DFT results

Formula & Case & Method & Remark & Bader charge of Al (ground state) [e] & Bader charge of Al (with the core hole, counting its charge) [e] \\
\hline
clean (0001) face of Al₂O₃ in the alpha phase & surface Al atom (bonded to 3 O, and to O of the adsorbate; 0.3 Å above the adsorbate-free surface's top heavy atom) beside reacted hexafluoroacetylacetone (enol) (split into C5HF6O2 (on Al) and H (on O)), coverage 0.73 per nm² & r²SCAN on r²SCAN+rVV10 geometries & other products may be lower & 2.48 & 2.95 \\